## Mo in Im-3m, substitutional Al-Al pair on Mo sites, 5.23 Å pair in a 108-site cell, parent sites 5.23 Å apart, 2 host atoms common to both first shells
r²SCAN results
excess relaxation volume of the pair over the two separated defects combined: 0.0 Å^3
greatest distance moved by a host atom: 0.05 angstrom
net Bader charge of aluminum: 1.04 e
minimum Al-Mo distance: 2.76 angstrom
off-center displacement of Al: 0.00 angstrom

## gaseous AlHMe2, name: hydridodimethylaluminium (DMAH)
ωB97M-V without VV10//ωB97X-D3(BJ) results
remark: not checked against measurements
mean electronic polarisability at zero frequency: 8.17 Å^3

## HfO2/SiO2/(110) Si heterostructure, mean line of the regular Si atoms inside the amorphous SiO2 on the channel's lower face in a stack
r²SCAN ΔSCF on HSE06 geometries results
remark: one small model of the interface; the frozen core made Si's shifts 12% too large in test molecules; includes this model's interface dipole
silicon 2p binding energy minus its average over the interior of the Si layer: 3.40 eV

## the gas-phase dissociation InMe(NiPr2)⁺ → InMe + NiPr2⁺ (rearranged)
ωB97M-V//ωB97X-D3(BJ) results
remark: not checked against measurements
D(0 K): 0.61 eV

## am-SiO2 with a surface OH concentration of 4.1 per nm², O atom (bonded to O and Si of the surface) of adsorbed atomic O, surface coverage 0.69 nm⁻²
HSE06 ΔSCF on r²SCAN+rVV10 geometries results
remark: not checked against measurements; one small patch, and a learned potential made the glass; the surface is metastable, as it has a lower form; a bond of the surface opens; less sure, as electrons probably drifted into a level that the hole pulls down
O 1s BE shift from O with 2 bonded H neighbors in H2O vapor: -0.36 eV

## m-ZrO2, germanium–nitrogen defect pair (Ge_Zr–N_O), charge +3, at a 3-fold site of O, C1 symmetry, local vibrational mode: the only one
RPBE at r²SCAN's lattice results
remark: its lab check passed, but had no case like this
harmonic vibrational frequency: 970 cm-1

## Si-I, titanium at a substitutional site, charge -1, spin 1/2, about D2d symmetry, nucleus: Si with 4 Si at 2.35 to 2.36 Å, 5.95 Å from the atom with the most spin, mean of 4 alike
DD-PBE0 on HSE06 geometries results
remark: sensitive to the k-mesh; the isotropic part lacks core polarization
Fermi-contact hyperfine coupling a for silicon-29: 1.17 MHz
silicon-29 dipolar hyperfine coupling constant (A∥ − A_iso)/2: 0.15 MHz

## h-BN in P6_3/mmc, nitrogen-site carbon
HSE results
remark: not checked against measurements
lowest stable charge state: -1 e

## antipolar orthorhombic (Pbca) HfO2 with Zr on 75% of the cation sites, with the dopants filling adjacent cation planes in turn, normal to the polar phase's a axis, no external stress, supercell composition Zr24Hf8O64
GGA-PBEsol results
remark: not checked against measurements
energy relative to the polar orthorhombic Pca2_1 phase: -12.6 meV per formula unit

## NbNiGe in Pnma, r2SCAN structure, axes b < a < c
HSE results
ρ₀λ product along a (constant mean free path approximation): 14.4 ×10⁻¹⁶ Ω m²
ρ₀λ product along b (constant mean free path approximation): 30.3 ×10⁻¹⁶ Ω m²
product of bulk resistivity and electron mean free path for current along c, with constant mean free path: 23.6 ×10⁻¹⁶ Ω m²
resistivity scaling figure of merit ρλ (constant-λ approximation, from orientation-averaged σ): 20.7 ×10⁻¹⁶ Ω m²

## gas-phase reaction SnMe3(OEt) → SnMe3(OH) + C2H4
PBE0-D3(BJ) results
magnitude of the imaginary frequency at the transition state: 1432 cm-1
breaking C-H bond length in the transition state: 1.592 angstrom
breaking O-C bond length in the transition state: 1.652 angstrom
interatomic distance between oxygen and hydrogen in the transition state, for the bond that forms: 1.124 angstrom

## hydroxylated monoclinic HfO2(-111), with 2.3 terminal OH and 2.3 bridging OH per nm², C atom (bonded to 3 H and C; one of 3 alike) of intact adsorbed GaEt3, coverage 0.76 per nm²
r²SCAN+rVV10 results
shortest C–H bond length: 1.09 angstrom
C-H bond length (max): 1.10 angstrom
length of the C–C bond: 1.53 angstrom
vertical distance above the highest heavy atom of the adsorbate-free surface: 1.9 angstrom

## the reaction Al(CH3CH(CH3)O)(CH3)* → Al(CH3CH(CH3)O)* + CH3* on Al-terminated γ-TiAl(110)
rev-vdW-DF2 results
remark: this method missed its lab check
reaction barrier measured from the adsorbed reactant: 0.95 eV

## aqueous-phase Sn–O bond scission in the SnO2 cluster model Sn(OH)3-OSn(OH)3 by CH3COOH, 3 additional explicit H₂O, etchant at 1 mol L⁻¹, path starting with binding of the new group at the metal center
PBE0-D3(BJ)/SMD//B3LYP-D4 results
remark: this method missed its lab check; includes the metal's uptake of water; the metal may hold too few waters; forms with a further bridge, which can be much lower, were left out
ΔGRC relative to isolated reactants (T = 25 °C): -38.1 kJ/mol
Gibbs free energy change at 25 °C from the separated reactants to transition state 1 (Sn-O bond-forming step): -24.7 kJ/mol
relative free energy of the pre-cleavage intermediate carrying a new non-aqua ligand on the metal (25 °C, sum of isolated reactants set to zero): -77.2 kJ/mol
Gibbs energy of the second transition state relative to the separated reactants (Sn-O forms and Sn-O breaks, 25 °C): -25.4 kJ/mol
Gibbs free energy change from the separated reactants to the product complex at 25 °C: -56.1 kJ/mol

## aqueous cleavage of the Si-N bond of Si(NH2)3-NHSiH3 (a cluster model of silicon nitride) by water (helped by acetic acid), 3 extra explicit H2O, [etchant] = 1 M, associative pathway
PBE0-D3(BJ)/SMD//B3LYP-D4 results
remark: this method missed its lab check
ΔGRC relative to isolated reactants (T = 25 °C): -8.2 kJ/mol
Gibbs free energy change at 25 °C from the separated reactants to transition state 1 (Si-O bond-forming step): 21.5 kJ/mol
free energy of intermediate 1 (adduct) at 25 °C with respect to the separated reactants: -5.1 kJ/mol
free energy of intermediate 2 (an adduct) with respect to the isolated reactants at 25 °C: -8.1 kJ/mol
Gibbs energy ΔG of transition state 3 (hydrogen transfer step) with respect to infinitely separated reactants at 25 °C: 3.0 kJ/mol
Gibbs free energy of the third intermediate (adduct) relative to the separated reactants at 25 °C: -31.1 kJ/mol

## *SiHCl3 → *SiCl3 + *H on C54-TiSi2(111) (Si-terminated)
rev-vdW-DF2 results
remark: this method missed its lab check; an adsorbed state has a lower form, perhaps behind a barrier; a pose with a barely broken bond is lower; an earlier saddle may be higher; only an estimate, as no saddle converged; the top lies below the separated reactants or products
reaction barrier measured from the adsorbed reactant: -0.04 eV

## amorphous Al2O3 with 7.2 OH per nm², etch step HF(g) → F (on 1 Al) + H (on 1 O) (HF splitting its H-F bond, starting over Al and O), 1.11 nm² cell
HSE06-D3(BJ)//r²SCAN+rVV10 results
remark: not checked against measurements; one patch of a glass that a learned potential made; the surface is metastable, as it has a lower form
pre-reaction adsorption energy, negative for a bound state: -0.95 eV
energy of the product relative to the separated reactants: -0.94 eV
energy change for the same dissociation on going from isolated reactants to the most stable product identified (whose bonding need not match the equation): -1.16 eV

## AlH3(N(CH3)3) adsorbed on Ir(111) precovered with 11.6 Al per nm², periodic surface cell of 1.03 square nanometres
r²SCAN+rVV10//rev-vdW-DF2 results
remark: the same calculation in rev-vdW-DF2 missed its lab check on clean surfaces; the surface itself rearranges; an adsorbed state may be short-lived; it may split as it lands; the search may have missed a lower arrangement of the layer
coverage-induced change in adsorption energy from the clean surface (positive if weaker): 3.62 eV

## N2O adsorbed on Si0.5Ge0.5(100) terminated by OH at every dimer Si and H at every dimer Ge, on alternating sides of the row, coverage 0.82 per nm², reacted: split into N2 (unbound) and O (on Si), 1 N-O bond opened
r²SCAN+rVV10 results
remark: not checked against measurements; one random arrangement of the alloy; other products may be lower
adsorption energy of the reacted state relative to the gas-phase molecule (negative if exothermic): -4.53 eV

## WF3⁻ formation by gas-phase elimination of atomic S from WSF3⁻
ωB97M-V//ωB97X-D3(BJ) results
remark: not checked against measurements
D(0 K): 5.95 eV

## β-Si3N4(0001) with 6.0 NH2 and 6.0 NH per nm², band of the Si-N stretch of NH2 bonded to Si (mixed with the motion of the slab's own bonds; bend of NH bonded to two Si; one mode per cell) at the reacting site after the step N-HfCl3* + NH3 → N-HfCl2(NH2)* + HCl (earlier: HfCl4 binds at N-H and loses Cl as HCl), 1.5 nm² cell
rev-vdW-DF2 results
remark: the product may have lower forms
average bond length for the stretching mode: 1.751 angstrom

## reaction [Sn(OH)2(H2O)](aq) ⇌ [Sn(OH)3]⁻(aq) + H⁺(aq)
LC-ωPBE-D3(BJ)/SMD//B3LYP-D4 with no outer waters and a literature proton hydration energy results
remark: the same calculation in ωB97M-V/SMD missed its lab check; the method's mean absolute error on like measurements is 4.1 log units
pK_a at 25 °C: 9.1

## pseudomorphic Mg film on Mo(100), 2 monolayers
r²SCAN+rVV10 results
remark: the slab's magnetism may be an artefact
electronic work function (EWF): 3.53 eV
minimum first-layer–substrate Mo distance: 2.86 angstrom
absolute Hirshfeld spin moment per atom of the top layer: 0.00 μB

## clean (100) surface of TiN, F atom (bonded to Ti of the surface) of adsorbed atomic F, surface coverage 0.86 nm⁻²
r²SCAN ΔSCF on r²SCAN+rVV10 geometries results
remark: its lab check passed, but had no case like this
F 1s core-level binding energy (CLBE, Fermi-level reference, aligned to one measured peak): 684.04 eV